Task: estimate the ωB97M-V//ωB97X-D3(BJ) result for the gas-phase dissociation NCO → CO + N (parent molecule: the neutral radical of the isocyanato ligand) (remark: not checked against measurements).
Answer: bond dissociation energy at 0 K 2.50 eV

Q: What does ωB97M-V//ωB97X-D3(BJ) give for the gas-phase dissociation MoO2(NEt2) → MoO2 + NEt2 (remark: not checked against measurements)?
A: The bond dissociation energy at 0 K is 3.82 eV.

Q: What does PBE0-D3(BJ)//ωB97X-D3(BJ) give for the reaction SnF₂(OH)₂(g) → SnF₂(OH)(g) + OH(g) (remark: not checked against measurements)?
A: The bond dissociation energy at 0 K is 3.52 eV.

Task: estimate the r2SCAN-D4//ωB97X-D3(BJ) result for the gas-phase dissociation SiH3(iBu) → SiH2(iBu) + H (remark: not checked against measurements).
Answer: bond dissociation energy at 0 K 3.72 eV

Task: estimate the r2SCAN-D4//ωB97X-D3(BJ) result for the gas-phase dissociation Sn(OMe)2 → Sn(OMe) + OCH3 (remark: not checked against measurements).
Answer: bond dissociation energy at 0 K 3.36 eV

Q: What does B2GP-PLYP-D3(BJ)//ωB97X-D3(BJ) give for the dissociation of Nb(O)H₂ into NbH₂ and O in the gas phase (remark: not checked against measurements)?
A: The bond dissociation energy at 0 K is 7.99 eV.

Task: estimate the B2GP-PLYP-D3(BJ)//ωB97X-D3(BJ) result for the gas-phase dissociation ZnH(SiMe3) → Zn(SiMe3) + H (remark: not checked against measurements).
Answer: bond dissociation energy at 0 K 3.08 eV

Q: What does ωB97M-V//ωB97X-D3(BJ) give for the reaction Mn(CO)₅(g) → Mn(CO)₄(g) + CO(g) (remark: not checked against measurements; the double hybrid and the other functionals disagree; a ground state's spin is unsure)?
A: The bond dissociation energy at 0 K is 1.72 eV.